Simulation summary

- Ta2NbN3 in P-62c: r2SCAN-L ΔHf -1.30 eV per atom